compound; symmetry; method; result
HfCuSn intermetallic; #186; r2SCAN meta-GGA; "Hf 5d projected DOS at the Fermi level (states/eV per Hf atom) 0.71; Cu 3d projected DOS at the Fermi level (states/eV per Cu atom) 0.082; Sn 5s projected DOS at the Fermi level (states/eV per Sn atom) 0.007; Sn 5p projected DOS at the Fermi level (states/eV per Sn atom) 0.076"
cesium plutonium selenide (Cs₂Pu₃Se₆); #12; r²SCAN+rVV10; "Pu 6d projected DOS at the Fermi level (states/eV per Pu atom) 0.046; Pu 5f projected DOS at the Fermi level (states/eV per Pu atom) 2.34; Se 4p projected DOS at the Fermi level (states/eV per Se atom) 0.068"
Mg7Ga4; P-6m2; r2SCAN meta-GGA; "Ga 4s projected DOS at the Fermi level (states/eV per Ga atom) 0.055; Ga 4p projected DOS at the Fermi level (states/eV per Ga atom) 0.54"
SrRh₂Sn₄ intermetallic; #62; r2SCAN meta-GGA; "Sr 4d projected DOS at the Fermi level (states/eV per Sr atom) 0.22; Rh 4d projected DOS at the Fermi level (states/eV per Rh atom) 0.32; Sn 5s projected DOS at the Fermi level (states/eV per Sn atom) 0.042; Sn 5p projected DOS at the Fermi level (states/eV per Sn atom) 0.25"
strontium aluminum silicide (Sr₂AlSi); #11; r2SCAN meta-GGA; "Sr 4d projected DOS at the Fermi level (states/eV per Sr atom) 0.50; Al 3p projected DOS at the Fermi level (states/eV per Al atom) 0.76; Si 3p projected DOS at the Fermi level (states/eV per Si atom) 0.31"
barium iridium nitride (Ba₂IrN); #123; r²SCAN+rVV10; "Ba 5d projected DOS at the Fermi level (states/eV per Ba atom) 0.96; Ir 5d projected DOS at the Fermi level (states/eV per Ir atom) 0.39; N 2p projected DOS at the Fermi level (states/eV per N atom) 0.17"
Ga13Sn3; Amm2; r2SCAN meta-GGA; "Ga 4s projected DOS at the Fermi level (states/eV per Ga atom) 0.091; Ga 4p projected DOS at the Fermi level (states/eV per Ga atom) 0.28; Sn 5s projected DOS at the Fermi level (states/eV per Sn atom) 0.077; Sn 5p projected DOS at the Fermi level (states/eV per Sn atom) 0.35"
hafnium cobalt carbide (Hf₄CoC₂); #63; r2SCAN meta-GGA; "Hf 5d projected DOS at the Fermi level (states/eV per Hf atom) 0.40; Co 3d projected DOS at the Fermi level (states/eV per Co atom) 0.37; C 2p projected DOS at the Fermi level (states/eV per C atom) 0.083"
barium indium antimonide (Ba₂InSb₂); #36; r²SCAN+rVV10; "Ba 5d projected DOS at the Fermi level (states/eV per Ba atom) 0.23; In 5s projected DOS at the Fermi level (states/eV per In atom) 0.26; In 5p projected DOS at the Fermi level (states/eV per In atom) 0.17; Sb 5s projected DOS at the Fermi level (states/eV per Sb atom) 0.029; Sb 5p projected DOS at the Fermi level (states/eV per Sb atom) 0.26"
NbNiRh intermetallic; #38; r2SCAN meta-GGA; "Nb 4d projected DOS at the Fermi level (states/eV per Nb atom) 0.71; Ni 3d projected DOS at the Fermi level (states/eV per Ni atom) 0.34; Rh 4d projected DOS at the Fermi level (states/eV per Rh atom) 0.31"
CaMgGa2Al2; P-3m1; r2SCAN meta-GGA; "Ca 3d projected DOS at the Fermi level (states/eV per Ca atom) 0.43; Ga 4s projected DOS at the Fermi level (states/eV per Ga atom) 0.063; Ga 4p projected DOS at the Fermi level (states/eV per Ga atom) 0.41; Al 3p projected DOS at the Fermi level (states/eV per Al atom) 0.26"
yttrium palladium gold germanide (Y₂Pd₄AuGe₃); #115; r2SCAN meta-GGA; "Y 4d projected DOS at the Fermi level (states/eV per Y atom) 0.92; Pd 4d projected DOS at the Fermi level (states/eV per Pd atom) 0.36; Au 5d projected DOS at the Fermi level (states/eV per Au atom) 0.13; Ge 4s projected DOS at the Fermi level (states/eV per Ge atom) 0.038; Ge 4p projected DOS at the Fermi level (states/eV per Ge atom) 0.66"
Mg₂Cu₃Ga₂ intermetallic; #12; r2SCAN meta-GGA; "Cu 3d projected DOS at the Fermi level (states/eV per Cu atom) 0.074; Ga 4s projected DOS at the Fermi level (states/eV per Ga atom) 0.048; Ga 4p projected DOS at the Fermi level (states/eV per Ga atom) 0.41"
CaMg₆Zr intermetallic; #123; r2SCAN meta-GGA; "Ca 3d projected DOS at the Fermi level (states/eV per Ca atom) 0.79; Zr 4d projected DOS at the Fermi level (states/eV per Zr atom) 1.28"
scandium hafnium boride (ScHfB₄); #71; r2SCAN meta-GGA; "Sc 3d projected DOS at the Fermi level (states/eV per Sc atom) 0.36; Hf 5d projected DOS at the Fermi level (states/eV per Hf atom) 0.40; B 2p projected DOS at the Fermi level (states/eV per B atom) 0.071"
magnesium rhodium zinc silicide (MgRh₄Zn₂Si); #123; r2SCAN meta-GGA; "Rh 4d projected DOS at the Fermi level (states/eV per Rh atom) 0.39; Zn 3d projected DOS at the Fermi level (states/eV per Zn atom) 0.014; Si 3p projected DOS at the Fermi level (states/eV per Si atom) 0.16"